Relaxed structures from a DFT study of these cases:
- N on O's site with added F near the interface of amorphous SiO2 on amorphous InGaZnO4
- N on O's site near the interface of amorphous SiO2 on amorphous InGaZnO4

They can include metastable forms and reference structures, such as a clean host or a free molecule. Learned potentials proposed many of the starting structures, and made any amorphous part.

A periodic cell (Ga20In20NO149Si35Zn20, charge +3), relaxed in r2SCAN:
245
Lattice="11 0 0 0 11 0 0 0 26.3236" pbc="T T T"
O 6.874 4.561 0.081
Si 9.34 10.061 0.097
Zn 8.773 2.058 0.223
O 7.673 10.105 0.214
O 4.583 10.39 0.215
O 6.732 1.926 0.393
Zn 0.617 5.828 0.427
O 9.931 0.546 0.461
O 1.68 7.5 0.542
O 1.953 2.487 0.648
O 4.628 3.728 0.645
Ga 6.191 0.181 0.659
O 1.852 10.383 0.69
In 5.469 5.877 0.994
O 9.723 5.906 1.136
O 6.909 7.407 1.054
O 10.049 9.02 1.114
In 0.786 0.981 1.532
O 9.233 3.148 1.77
Ga 0.965 8.778 1.848
Zn 2.984 3.809 1.885
In 8.827 7.515 2.035
O 1.216 4.861 2.097
O 6.02 10.991 2.451
Ga 10.633 3.981 2.588
O 4.355 5.61 2.699
Zn 4.503 9.645 2.673
O 2.632 8.734 2.844
Zn 7.899 2.665 2.963
O 0.494 10.505 3.045
O 10.934 7.662 3.117
O 0.482 2.341 3.255
O 3.462 0.163 3.357
O 6.182 3.061 3.548
O 3.419 2.965 3.635
O 8.183 8.704 3.624
Zn 3.626 7.219 3.658
Zn 7.461 10.467 3.695
In 4.941 1.434 3.864
Ga 5.52 4.752 3.888
O 7.068 5.772 3.91
Zn 0.774 6.07 3.934
O 8.428 1.171 4.058
O 10.197 4.861 4.143
Ga 2.08 10.245 4.059
O 5.124 8.41 4.198
In 10.45 0.866 4.573
Ga 1.91 2.582 4.567
Zn 6.861 7.593 4.793
O 2.388 6.459 4.903
In 9.981 8.42 4.864
O 6.132 0.084 5.094
O 1.557 0.91 5.305
In 8.511 5.109 5.351
O 4.783 4.91 5.545
O 1.74 9.315 5.564
O 9.823 10.253 5.69
O 1.626 3.932 5.794
Zn 5.087 9.522 5.837
O 8.541 7.147 5.867
In 7.364 1.43 6.124
O 10.115 2.336 6.147
O 0.129 7.144 6.144
Ga 3.022 5.159 6.172
O 7.386 3.619 6.362
Ga 1.839 7.745 6.486
O 5.37 2.065 6.813
Zn 0.009 3.901 6.85
Ga 5.508 3.933 6.983
O 6.139 8.245 6.98
O 3.873 10.419 6.976
N 9.266 1.643 7.103
In 1.777 10.745 7.19
O 9.479 5.071 7.359
O 3.067 6.652 7.376
Ga 9.888 6.97 7.518
Zn 9.615 10.619 7.587
O 3.687 4.114 7.677
Ga 4.431 0.897 7.83
Zn 5.233 6.79 8.029
O 7.483 10.894 7.953
O 6.327 5.164 8.11
Ga 7.396 8.971 8.101
O 9.199 8.594 8.163
O 1.595 8.798 8.205
O 9.213 2.413 8.283
Ga 7.957 4.059 8.348
O 2.728 1.395 8.449
O 0.224 0.129 8.524
Ga 2.556 3.233 8.732
O 0.725 3.596 8.776
O 0.178 6.536 8.909
Ga 6.966 0.921 9.44
O 6.826 2.784 9.432
In 2.261 7.168 9.412
O 5.118 0.459 9.51
Zn 10.819 1.823 9.464
Ga 10.667 4.966 9.636
O 4.405 7.592 9.592
Zn 0.434 9.421 9.715
O 8.828 4.811 9.907
O 6.922 8.839 9.889
In 4.989 9.438 10.308
O 3.404 3.111 10.416
Zn 5.348 3.678 10.407
In 2.994 1.052 10.796
O 3.048 5.78 10.751
O 6.055 5.462 10.87
O 10.12 10.162 10.863
O 7.548 0.384 11.073
O 1.002 1.407 11.068
O 1.3 8.136 11.141
O 3.213 10.074 11.093
O 0.409 4.906 11.328
Ga 7.844 5.6 11.312
Ga 4.632 6.509 11.331
In 8.326 9.337 11.348
O 9.687 2.274 11.377
Zn 2.292 4.268 11.589
O 8.705 7.158 11.798
Ga 10.554 0.652 11.921
In 7.729 2.261 12.023
O 5.628 2.573 12.134
O 4.854 8.208 12.166
In 0.279 6.821 12.408
Zn 10.379 3.748 12.528
O 7.771 4.315 12.675
In 2.694 8.926 12.794
O 3.314 1.378 12.911
O 4.495 5.608 13.164
Si 4.893 1.642 13.332
O 7.483 9.332 13.34
O 9.869 10.872 13.444
O 5.737 0.301 13.498
O 2.204 6.92 13.519
O 2.268 4.282 13.555
O 10.274 5.407 13.639
O 10.39 8.252 13.671
Ga 5.771 8.671 13.716
Zn 8.553 7.614 13.764
O 1.334 10.087 13.803
O 10.981 2.439 13.915
In 5.997 4.278 13.914
Si 3.088 5.646 14.02
O 8.289 1.895 14.122
Zn 7.542 0.09 14.242
Si 10.812 9.741 14.174
In 2.12 2.345 14.351
O 6.641 7.173 14.43
O 4.779 2.695 14.546
O 4.187 9.085 14.597
Si 9.663 2.33 14.921
Si 9.927 5.292 15.214
O 9.392 3.809 15.526
O 8.762 6.411 15.548
O 3.471 5.631 15.587
O 10.336 9.775 15.739
O 6.559 4.895 15.75
Si 7.114 6.371 15.79
O 10.023 1.347 16.139
O 0.239 5.627 16.074
Si 4.198 9.669 16.136
O 5.535 10.581 16.236
O 2.028 2.04 16.285
O 7.97 10.834 16.436
O 2.895 10.539 16.465
Si 9.613 10.876 16.662
O 4.388 3.684 17.118
Si 3.641 5.098 17.123
O 6.745 7.224 17.096
O 4.401 8.481 17.194
Si 6.589 0.2 17.288
Si 2.551 0.913 17.293
O 6.354 1.792 17.42
Si 0.642 5.525 17.634
O 2.154 4.972 17.748
Si 5.011 2.515 18.02
O 4.535 6.084 18.048
Si 5.384 7.448 17.96
O 3.889 1.348 18.113
O 9.969 10.658 18.204
O 0.557 7.017 18.259
O 1.411 0.604 18.382
O 10.605 4.554 18.404
O 6.564 10.508 18.741
Si 10.966 0.614 19.076
O 10.225 2.041 19.092
O 5.896 8.047 19.381
O 5.401 3.121 19.47
Si 10.399 3.536 19.641
O 2.601 8.096 19.57
Si 1.137 7.408 19.706
Si 5.932 9.593 19.924
O 4.379 9.932 20.238
O 3.172 4.144 20.448
O 9.093 3.963 20.511
O 0.173 8.45 20.478
O 0.152 0.072 20.574
O 0.7 3.531 20.596
O 1.289 6.067 20.587
Si 4.741 3.911 20.703
Si 3.342 8.836 20.811
O 5.383 5.391 20.92
Si 1.771 4.616 21.076
O 6.71 9.812 21.315
Si 0.625 9.746 21.351
O 2.215 9.642 21.646
O 4.046 7.674 21.718
O 4.927 3.042 22.056
Si 8.806 3.991 22.095
Si 5.029 6.448 22.094
O 7.523 3.102 22.494
O 8.561 5.502 22.634
O 6.427 7.076 22.574
O 1.894 4.717 22.691
O 10.163 3.513 22.845
O 8.877 8.122 22.789
O 10.915 9.777 22.787
Si 6.806 10.445 22.817
O 6.104 0.895 22.923
Si 6.111 2.497 22.998
Si 7.918 6.881 23.123
O 8.404 10.698 23.051
O 4.356 5.576 23.318
Si 9.458 9.521 23.369
Si 2.922 5.054 23.877
O 6.189 9.515 23.98
Si 10.541 3.513 24.407
O 5.784 2.969 24.53
O 0.673 2.385 24.695
O 2.963 3.686 24.782
O 2.402 6.31 24.789
O 7.774 6.819 24.763
O 9.651 9.462 24.971
O 2.883 0.911 25.099
O 9.079 3.218 25.116
O 10.868 4.962 25.108
O 2.882 9.077 25.055
Si 2.17 2.376 25.342
In 6.422 8.349 25.581
Si 2.86 7.578 25.703
In 8.746 5.251 25.783
Si 3.053 10.479 25.891
Si 5.918 3.256 26.105
O 4.437 7.311 26.152

A periodic cell (FGa20In20NO149Si35Zn20, charge +4), relaxed in HSE06:
246
Lattice="11 0 0 0 11 0 0 0 26.3236" pbc="T T T"
O 6.842 4.497 0.05
Si 9.331 10.02 0.104
O 7.665 10.03 0.218
O 6.705 1.846 0.334
Zn 8.758 2.009 0.27
O 4.511 10.318 0.328
O 9.917 0.487 0.526
Zn 0.536 5.738 0.469
O 1.639 7.395 0.541
Ga 6.184 0.106 0.633
O 4.616 3.642 0.636
O 1.895 2.425 0.661
O 1.77 10.287 0.682
In 5.433 5.804 0.936
O 6.877 7.327 0.99
O 10.021 8.95 1.109
O 9.632 5.824 1.153
In 0.806 0.888 1.579
Ga 0.888 8.662 1.831
O 9.173 2.97 1.918
Zn 2.928 3.762 1.854
In 8.76 7.469 1.993
O 1.101 4.752 2.154
O 6.037 0.019 2.438
Zn 4.413 9.624 2.508
O 4.326 5.531 2.642
Ga 10.576 3.825 2.69
O 2.518 8.649 2.827
O 3.305 0.169 3.094
Zn 7.873 2.391 3.108
O 10.817 7.596 3.126
O 0.468 10.426 3.108
O 0.436 2.199 3.375
O 3.361 2.943 3.613
O 6.16 2.956 3.593
Zn 3.613 7.171 3.595
O 8.109 8.607 3.614
In 4.812 1.384 3.696
Ga 5.45 4.647 3.835
Zn 0.663 6.021 3.931
Zn 7.192 10.285 3.853
O 6.958 5.711 3.973
O 5.074 8.422 4.042
Ga 2.113 10.152 4.023
O 8.422 0.987 4.349
O 10.16 4.665 4.28
In 10.484 0.63 4.635
Ga 1.907 2.51 4.598
O 2.34 6.402 4.835
Zn 6.729 7.542 4.863
In 9.802 8.382 4.865
O 5.761 0.077 5.068
In 8.384 4.982 5.313
O 1.664 0.834 5.357
O 4.709 4.816 5.491
O 2.617 9.309 5.59
Zn 4.761 9.466 5.843
O 10.666 9.979 5.844
O 1.638 3.853 5.852
O 8.532 6.981 5.878
F 8.004 9.832 6.014
Ga 2.995 5.158 6.147
O 0.112 7.139 6.053
In 7.146 1.242 6.152
Ga 1.841 7.759 6.326
O 7.41 3.424 6.437
O 10.288 2.062 6.498
O 5.219 2.084 6.784
O 6.039 8.235 6.813
Ga 5.449 3.91 6.944
Zn 0.069 3.998 6.885
N 9.295 1.689 7.167
In 1.976 10.73 7.213
O 9.415 4.897 7.335
O 3.011 6.67 7.303
Ga 9.816 6.832 7.41
O 3.688 4.216 7.732
O 4.073 10.266 7.659
Ga 7.355 9.194 7.782
Zn 10.449 9.616 7.816
O 6.305 5.29 7.865
Zn 5.124 6.86 7.902
O 7.071 0.16 7.951
Ga 4.48 1.009 8.002
O 1.405 8.764 7.974
O 9.046 8.4 8.153
O 9.278 1.994 8.348
O 2.72 1.495 8.417
Ga 7.787 4.278 8.358
O 0.4 0.084 8.572
Ga 2.558 3.304 8.747
O 0.151 6.398 8.75
O 0.687 3.565 8.847
O 6.791 2.95 9.347
In 2.107 7.219 9.303
Ga 6.918 1.086 9.532
Zn 0.083 1.748 9.515
O 4.291 7.641 9.472
O 6.798 9.13 9.628
Ga 10.615 4.96 9.692
O 5.035 0.776 9.784
In 4.769 9.582 9.807
O 8.764 4.89 9.879
Zn 0.901 9.934 10.296
O 3.337 3.195 10.46
Zn 5.318 3.749 10.474
O 5.989 5.58 10.744
O 2.984 5.898 10.67
In 3.09 1.152 10.919
O 3.013 10.108 10.858
O 10.053 10.221 10.883
O 7.658 0.588 11.084
O 1.022 1.104 11.112
O 1.303 8.155 11.122
In 8.198 9.404 11.15
Ga 4.572 6.661 11.189
O 0.387 5.009 11.349
Ga 7.76 5.704 11.277
O 9.771 2.394 11.45
Zn 2.301 4.432 11.597
O 8.568 7.28 11.695
Ga 10.412 0.698 11.978
In 7.789 2.395 12.144
O 5.657 2.673 12.143
O 4.78 8.336 12.059
In 0.319 6.899 12.469
Zn 10.508 3.812 12.638
O 7.674 4.456 12.653
In 2.771 8.973 12.75
O 3.39 1.382 12.976
O 4.469 5.723 13.094
O 7.442 9.42 13.191
Si 4.955 1.769 13.371
O 2.268 4.376 13.545
O 2.21 7.005 13.536
O 9.869 10.918 13.54
O 5.881 0.524 13.621
Ga 5.777 8.711 13.6
O 10.27 5.488 13.66
Zn 8.518 7.72 13.658
O 10.357 8.297 13.668
O 1.339 10.051 13.717
In 5.949 4.46 13.918
O 0.093 2.509 13.998
Si 3.102 5.733 14.009
O 8.407 1.986 14.143
Zn 7.675 0.122 14.248
Si 10.838 9.762 14.19
In 2.261 2.482 14.435
O 6.668 7.248 14.374
O 4.691 2.887 14.503
O 4.247 9.185 14.532
Si 9.76 2.402 14.983
Si 9.938 5.383 15.246
O 8.774 6.495 15.549
O 9.458 3.883 15.563
O 3.528 5.655 15.556
O 6.572 5.005 15.734
Si 7.138 6.476 15.765
O 10.421 9.813 15.765
O 0.248 5.726 16.098
Si 4.243 9.717 16.097
O 10.07 1.386 16.18
O 2.057 2.09 16.331
O 5.605 10.567 16.265
O 2.961 10.622 16.4
O 8.031 10.864 16.454
Si 9.674 10.905 16.687
O 6.739 7.346 17.044
O 4.424 3.716 17.114
Si 3.682 5.131 17.106
O 4.359 8.495 17.128
Si 6.64 0.221 17.307
Si 2.599 0.943 17.302
O 6.385 1.814 17.407
Si 0.672 5.566 17.648
O 2.188 5.016 17.702
Si 5.376 7.513 17.916
Si 5.051 2.545 18.018
O 4.575 6.125 18.012
O 3.932 1.379 18.118
O 10.023 10.662 18.222
O 0.595 7.037 18.308
O 1.472 0.572 18.378
O 10.655 4.569 18.406
O 6.595 10.562 18.775
Si 0.034 0.609 19.084
O 10.307 2.04 19.069
O 5.885 8.102 19.335
O 5.442 3.161 19.457
Si 10.436 3.533 19.627
O 2.635 8.11 19.621
Si 1.176 7.417 19.756
Si 5.947 9.623 19.932
O 4.402 9.953 20.284
O 3.189 4.142 20.426
O 9.111 3.91 20.488
O 0.21 8.453 20.526
O 0.22 0.078 20.584
O 0.714 3.539 20.604
O 1.332 6.07 20.623
Si 4.755 3.92 20.694
O 5.382 5.399 20.941
Si 3.374 8.85 20.86
Si 1.798 4.606 21.077
O 6.728 9.777 21.33
Si 0.662 9.756 21.382
O 2.246 9.644 21.7
O 4.078 7.686 21.762
O 4.932 3.025 22.027
Si 8.809 3.965 22.065
Si 5.031 6.437 22.127
O 7.517 3.103 22.487
O 8.579 5.496 22.549
O 6.429 7.052 22.632
O 1.917 4.654 22.69
O 8.889 8.115 22.792
O 10.919 9.799 22.799
Si 6.808 10.427 22.822
O 6.11 0.878 22.887
O 10.135 3.481 22.861
Si 6.109 2.475 22.968
Si 7.951 6.852 23.093
O 8.4 10.678 23.072
O 4.351 5.547 23.335
Si 9.468 9.514 23.373
Si 2.922 4.995 23.883
O 6.178 9.538 24.019
Si 10.523 3.457 24.416
O 5.758 2.929 24.499
O 0.659 2.332 24.689
O 7.826 6.765 24.735
O 2.939 3.628 24.801
O 2.381 6.244 24.782
O 9.662 9.453 24.976
O 2.861 0.846 25.149
O 10.838 4.903 25.122
O 2.854 9.01 25.082
O 9.082 3.153 25.158
Si 2.142 2.317 25.352
In 6.443 8.255 25.512
Si 2.824 7.501 25.704
In 8.718 5.186 25.767
Si 3.001 10.405 25.924
Si 5.896 3.185 26.074
O 4.402 7.247 26.144

A periodic cell (FGa20In20NO149Si35Zn20, charge +3, net moment 1 μB), relaxed in HSE06:
246
Lattice="11 0 0 0 11 0 0 0 26.3236" pbc="T T T"
O 6.836 4.518 0.071
Si 9.319 10.044 0.116
O 7.652 10.06 0.224
Zn 8.751 2.045 0.314
O 4.52 10.346 0.311
O 6.692 1.875 0.357
O 9.909 0.513 0.528
Zn 0.535 5.769 0.478
O 4.6 3.679 0.643
O 1.641 7.425 0.561
Ga 6.176 0.135 0.659
O 1.887 2.427 0.674
O 1.78 10.309 0.704
In 5.435 5.83 0.965
O 6.871 7.361 1.018
O 9.633 5.875 1.14
O 10.02 8.985 1.123
In 0.792 0.902 1.605
O 9.212 3.007 1.947
Zn 2.938 3.764 1.866
Ga 0.913 8.701 1.866
In 8.767 7.5 2.013
O 1.137 4.776 2.136
O 6.04 0.009 2.461
Zn 4.44 9.636 2.581
Ga 10.628 3.849 2.715
O 4.375 5.574 2.689
O 2.55 8.678 2.861
O 3.35 0.185 3.137
O 10.846 7.623 3.134
O 0.49 10.454 3.133
Zn 7.919 2.441 3.159
O 0.485 2.232 3.388
O 3.409 2.962 3.616
O 6.186 2.994 3.573
Zn 3.638 7.198 3.649
O 8.128 8.634 3.63
In 4.861 1.404 3.735
Ga 5.508 4.686 3.872
Zn 7.236 10.33 3.876
O 7.024 5.741 3.998
Zn 0.712 6.063 3.955
O 5.103 8.444 4.11
Ga 2.132 10.195 4.07
O 8.447 0.981 4.318
O 10.213 4.738 4.27
Ga 1.964 2.529 4.612
In 10.516 0.706 4.697
O 2.373 6.419 4.868
Zn 6.769 7.558 4.893
In 9.834 8.418 4.869
O 5.817 0.124 5.124
O 1.745 0.842 5.354
In 8.462 5.042 5.358
O 4.771 4.859 5.533
O 2.623 9.318 5.634
O 10.7 10.009 5.833
O 1.707 3.855 5.868
O 8.565 7.048 5.916
Zn 4.804 9.463 5.892
F 8.033 9.856 6.032
O 0.13 7.222 6.097
In 7.268 1.255 6.208
Ga 3.031 5.181 6.189
O 10.266 2.157 6.34
O 7.451 3.473 6.397
Ga 1.844 7.801 6.405
Zn 0.071 3.918 6.847
O 5.379 2.1 6.934
O 6.09 8.19 6.855
Ga 5.53 3.941 6.97
N 9.307 1.685 7.134
In 2.038 10.768 7.232
O 9.503 4.976 7.333
O 2.895 6.638 7.366
Ga 9.864 6.893 7.463
O 4.137 10.245 7.663
O 3.774 4.237 7.752
Ga 7.375 9.202 7.785
Zn 10.377 9.811 7.776
O 7.12 0.13 8.012
Ga 4.587 0.96 8.047
O 6.454 5.172 8.011
Zn 5.439 6.812 8.117
O 1.458 8.845 8.115
O 9.087 8.483 8.207
O 9.27 2.319 8.295
Ga 7.986 4.056 8.346
O 2.832 1.489 8.424
O 0.427 0.21 8.49
Ga 2.628 3.299 8.728
O 0.782 3.625 8.8
O 0.14 6.497 8.851
In 2.171 7.16 9.334
Zn 10.997 1.843 9.428
O 4.358 7.582 9.495
Ga 6.961 0.976 9.624
O 6.926 2.871 9.6
O 6.814 9.049 9.621
Ga 10.681 4.963 9.666
O 5.091 0.68 9.852
O 8.84 4.816 9.894
In 4.78 9.518 9.909
Zn 0.996 9.806 10.082
O 3.413 3.18 10.446
Zn 5.336 3.762 10.484
O 3.047 5.866 10.721
O 10.178 10.183 10.709
O 6.025 5.604 10.752
O 2.958 10.102 10.819
In 3.084 1.141 10.889
In 8.386 9.235 10.95
O 1.05 1.285 11.066
O 7.81 0.54 11.156
Ga 7.812 5.705 11.217
O 1.349 8.108 11.151
O 9.831 2.423 11.315
O 0.452 4.979 11.331
Ga 4.604 6.642 11.3
Zn 2.343 4.377 11.597
O 8.755 7.202 11.639
Ga 10.452 0.686 11.787
In 7.841 2.588 11.818
O 5.703 2.549 12.142
O 4.75 8.39 12.057
In 0.285 6.865 12.432
Zn 10.555 3.789 12.584
O 7.68 4.503 12.624
In 2.717 8.926 12.76
O 7.504 9.356 12.887
O 3.404 1.384 12.973
O 4.513 5.646 13.118
Si 5.011 1.603 13.341
O 5.762 0.177 13.404
O 9.893 10.934 13.359
Zn 7.79 0.175 13.487
O 2.342 4.262 13.549
O 2.208 6.916 13.509
Ga 5.754 9.06 13.549
O 10.279 5.451 13.633
Zn 8.485 7.762 13.615
O 10.354 8.314 13.605
O 1.331 10.088 13.718
O 8.33 2.001 13.924
In 5.999 4.292 13.929
O 0.006 2.5 13.978
Si 3.118 5.665 14.001
Si 10.809 9.788 14.114
In 2.114 2.333 14.359
O 6.643 7.594 14.454
O 4.147 9.21 14.532
O 5.007 2.607 14.584
Si 9.611 2.392 14.882
Si 9.843 5.362 15.192
O 8.703 6.517 15.435
O 9.28 3.875 15.453
O 6.439 5.184 15.639
O 3.477 5.642 15.559
Si 7.062 6.63 15.71
O 10.315 9.862 15.657
O 9.887 1.398 16.1
O 0.127 5.648 16.107
Si 4.177 9.716 16.099
O 5.503 10.625 16.244
O 2.054 2.067 16.283
O 2.874 10.576 16.472
O 7.964 10.773 16.595
Si 9.574 10.904 16.645
O 4.413 3.724 17.099
Si 3.644 5.127 17.099
O 6.741 7.339 17.112
O 4.351 8.49 17.118
Si 6.57 0.214 17.303
Si 2.576 0.951 17.305
O 6.375 1.821 17.418
Si 0.612 5.514 17.639
O 2.14 4.992 17.684
Si 5.347 7.506 17.929
Si 5.038 2.551 18.001
O 4.52 6.128 18.017
O 3.917 1.39 18.097
O 10.094 10.65 18.135
O 0.528 6.988 18.298
O 1.469 0.696 18.43
O 10.621 4.513 18.425
O 6.437 10.578 18.785
Si 0.006 0.608 19.066
O 10.212 2.006 19.11
O 5.805 8.097 19.368
O 5.399 3.162 19.455
O 2.558 8.072 19.623
Si 10.387 3.498 19.656
Si 1.101 7.372 19.747
Si 5.848 9.626 19.944
O 4.302 9.933 20.317
O 3.142 4.118 20.446
O 9.076 3.918 20.519
O 0.129 8.401 20.524
O 0.167 0.026 20.551
O 0.672 3.492 20.632
O 1.26 6.027 20.617
Si 4.713 3.905 20.696
O 5.335 5.387 20.941
Si 3.293 8.808 20.868
Si 1.747 4.577 21.092
O 6.646 9.797 21.335
Si 0.585 9.713 21.367
O 2.159 9.584 21.715
O 4.006 7.65 21.769
O 4.904 3.02 22.035
Si 8.773 3.965 22.095
Si 4.985 6.422 22.127
O 7.488 3.089 22.509
O 8.531 5.49 22.591
O 6.382 7.048 22.614
O 1.877 4.662 22.705
O 8.833 8.112 22.81
O 10.847 9.793 22.784
Si 6.746 10.427 22.832
O 6.056 0.88 22.932
O 10.104 3.486 22.886
Si 6.073 2.479 22.992
Si 7.891 6.853 23.11
O 8.339 10.675 23.078
O 4.322 5.533 23.343
Si 9.408 9.515 23.383
Si 2.889 5.003 23.896
O 6.129 9.518 24.017
Si 10.501 3.473 24.439
O 5.734 2.953 24.519
O 0.632 2.344 24.71
O 7.759 6.774 24.75
O 2.909 3.638 24.813
O 2.367 6.263 24.797
O 9.63 9.469 24.983
O 10.825 4.924 25.129
O 2.849 9.028 25.095
O 2.841 0.858 25.15
O 9.062 3.178 25.187
Si 2.119 2.324 25.368
In 6.407 8.289 25.55
Si 2.817 7.52 25.719
In 8.705 5.221 25.776
Si 3.002 10.424 25.936
Si 5.884 3.212 26.093
O 4.396 7.26 26.156

A periodic cell (FGa20In20NO149Si35Zn20, charge +2), relaxed in HSE06:
246
Lattice="11 0 0 0 11 0 0 0 26.3236" pbc="T T T"
O 6.85 4.543 0.068
Si 9.338 10.068 0.123
O 7.669 10.092 0.219
O 4.569 10.373 0.207
Zn 8.785 2.078 0.349
O 6.713 1.904 0.382
O 9.935 0.535 0.53
Zn 0.56 5.787 0.463
O 1.948 2.401 0.644
O 4.612 3.71 0.636
O 1.648 7.46 0.561
Ga 6.186 0.162 0.659
O 1.834 10.328 0.678
In 5.454 5.852 0.981
O 6.892 7.383 1.034
O 9.657 5.921 1.129
O 10.033 9.005 1.128
In 0.849 0.907 1.593
Zn 2.945 3.769 1.855
Ga 0.924 8.713 1.903
O 9.236 3.077 1.952
O 1.175 4.749 2.036
In 8.794 7.519 2.047
O 6.017 10.985 2.45
Zn 4.455 9.634 2.649
Ga 10.68 3.902 2.704
O 4.421 5.604 2.713
O 2.565 8.688 2.878
O 3.363 0.197 3.131
O 0.52 10.465 3.107
Zn 7.941 2.504 3.164
O 10.835 7.662 3.177
O 0.52 2.258 3.362
O 6.192 3.024 3.538
O 3.42 2.974 3.609
In 4.876 1.425 3.734
Zn 3.628 7.196 3.671
O 8.124 8.647 3.651
Ga 5.545 4.715 3.901
Zn 7.25 10.364 3.868
O 7.063 5.767 4.05
Ga 2.142 10.229 4.095
O 8.448 0.982 4.226
Zn 0.633 6.163 4.181
O 5.101 8.444 4.151
O 10.228 4.78 4.26
In 10.512 0.774 4.642
Ga 1.984 2.531 4.617
O 2.393 6.399 4.888
Zn 6.778 7.574 4.92
In 9.821 8.509 4.917
O 5.834 0.16 5.125
O 1.796 0.838 5.342
In 8.511 5.086 5.421
O 4.779 4.851 5.55
O 2.623 9.315 5.643
O 10.729 10.1 5.817
O 1.689 3.83 5.883
Zn 4.815 9.476 5.909
O 8.603 7.099 5.977
F 8.038 9.885 5.999
O 0.161 7.276 6.089
In 7.309 1.286 6.219
Ga 3.026 5.144 6.203
O 10.211 2.09 6.292
O 7.466 3.512 6.373
Ga 1.879 7.815 6.474
Zn 0.014 3.777 6.852
O 6.107 8.167 6.864
O 5.431 2.104 6.972
Ga 5.555 3.947 6.987
N 9.271 1.456 7.177
In 1.974 10.738 7.244
O 9.559 5.007 7.371
O 2.841 6.56 7.397
Ga 9.909 7.029 7.499
Zn 9.927 10.483 7.606
O 4.149 10.23 7.657
O 3.787 4.197 7.758
Ga 7.367 9.18 7.809
O 7.088 0.075 8.033
Ga 4.573 0.952 8.023
O 6.499 5.138 8.05
Zn 5.543 6.789 8.189
O 9.151 8.695 8.162
O 1.624 8.815 8.169
O 9.216 2.255 8.324
Ga 8.047 3.973 8.33
O 2.815 1.466 8.377
O 0.444 0.183 8.588
Ga 2.611 3.267 8.71
O 0.771 3.623 8.794
O 0.106 6.582 8.906
In 2.21 7.113 9.362
Zn 10.93 1.855 9.461
O 4.38 7.534 9.505
Ga 6.924 0.957 9.622
O 6.908 2.844 9.631
Ga 10.667 4.985 9.611
O 6.789 8.954 9.63
O 5.056 0.663 9.838
O 8.844 4.768 9.904
In 4.745 9.498 9.856
Zn 0.844 9.646 9.918
O 3.401 3.144 10.427
Zn 5.311 3.743 10.463
O 6.025 5.575 10.767
O 3.057 5.832 10.761
O 2.953 10.066 10.82
O 10.176 10.168 10.781
In 3.048 1.096 10.871
In 8.368 9.235 10.937
O 1.326 8.082 11.143
O 7.755 0.492 11.156
O 1.054 1.42 11.152
Ga 7.818 5.673 11.21
O 9.792 2.369 11.327
O 0.432 4.964 11.297
Ga 4.615 6.617 11.328
Zn 2.306 4.322 11.572
O 8.754 7.18 11.628
Ga 10.506 0.669 11.828
In 7.811 2.563 11.791
O 4.735 8.36 12.069
O 5.684 2.54 12.157
In 0.266 6.84 12.416
Zn 10.531 3.763 12.537
O 7.687 4.476 12.626
In 2.692 8.917 12.716
O 7.493 9.33 12.882
O 3.397 1.349 12.967
O 4.515 5.622 13.134
Si 4.998 1.575 13.344
O 5.754 0.152 13.404
Zn 7.784 0.158 13.445
O 9.891 10.923 13.391
O 2.332 4.239 13.534
O 2.196 6.897 13.497
Ga 5.737 9.048 13.539
O 10.279 5.417 13.623
Zn 8.471 7.744 13.596
O 10.344 8.286 13.62
O 1.321 10.066 13.726
O 8.303 1.981 13.922
In 5.995 4.251 13.916
O 10.982 2.484 13.96
Si 3.103 5.644 13.986
Si 10.8 9.76 14.126
In 2.084 2.3 14.313
O 6.633 7.582 14.455
O 4.134 9.2 14.531
O 4.999 2.572 14.595
Si 9.59 2.37 14.865
Si 9.833 5.335 15.176
O 8.692 6.487 15.423
O 9.268 3.851 15.451
O 6.422 5.161 15.626
O 3.446 5.624 15.554
Si 7.052 6.604 15.696
O 10.317 9.836 15.676
O 9.88 1.382 16.091
O 0.112 5.625 16.102
Si 4.168 9.707 16.09
O 2.06 2.053 16.246
O 5.486 10.628 16.241
O 2.861 10.555 16.482
O 7.955 10.761 16.592
Si 9.566 10.892 16.64
O 4.406 3.72 17.105
Si 3.629 5.119 17.09
O 6.739 7.305 17.107
O 4.358 8.485 17.115
Si 6.562 0.209 17.292
Si 2.565 0.947 17.283
O 6.368 1.816 17.419
Si 0.602 5.504 17.63
O 2.129 4.981 17.689
Si 5.347 7.492 17.918
Si 5.026 2.54 17.998
O 4.503 6.123 18.009
O 3.902 1.383 18.087
O 10.076 10.657 18.14
O 0.522 6.984 18.282
O 1.449 0.717 18.408
O 10.612 4.513 18.432
O 6.435 10.571 18.775
Si 10.996 0.615 19.061
O 10.199 2.01 19.131
O 5.808 8.087 19.358
O 5.386 3.137 19.46
O 2.555 8.077 19.601
Si 10.38 3.505 19.668
Si 1.101 7.373 19.727
Si 5.851 9.618 19.932
O 4.306 9.927 20.306
O 0.177 0.025 20.542
O 9.071 3.936 20.53
O 3.137 4.103 20.459
O 0.129 8.4 20.507
O 0.664 3.503 20.644
O 1.268 6.031 20.599
Si 4.709 3.888 20.701
Si 3.295 8.801 20.849
O 5.333 5.371 20.93
Si 1.746 4.586 21.095
O 6.653 9.801 21.319
Si 0.588 9.708 21.355
O 4.006 7.638 21.742
O 2.162 9.574 21.7
O 4.906 3.012 22.045
Si 8.771 3.973 22.108
Si 4.993 6.418 22.11
O 7.487 3.091 22.509
O 8.533 5.493 22.619
O 6.394 7.047 22.573
O 1.877 4.699 22.706
O 8.844 8.111 22.823
O 10.857 9.785 22.775
Si 6.762 10.422 22.82
O 6.069 0.875 22.935
O 10.101 3.483 22.889
Si 6.079 2.474 23.002
Si 7.885 6.863 23.121
O 8.355 10.677 23.055
O 4.332 5.543 23.335
Si 9.419 9.519 23.387
Si 2.901 5.016 23.897
O 6.163 9.489 23.988
Si 10.503 3.494 24.443
O 5.752 2.948 24.53
O 0.641 2.37 24.707
O 2.931 3.636 24.783
O 2.391 6.263 24.819
O 7.733 6.791 24.755
O 9.646 9.496 24.984
O 2.845 0.857 25.077
O 10.823 4.956 25.104
O 2.867 9.028 25.065
O 9.072 3.198 25.201
Si 2.139 2.321 25.338
In 6.404 8.329 25.584
Si 2.83 7.538 25.73
In 8.716 5.253 25.784
Si 3.033 10.437 25.89
Si 5.903 3.232 26.104
O 4.408 7.284 26.173
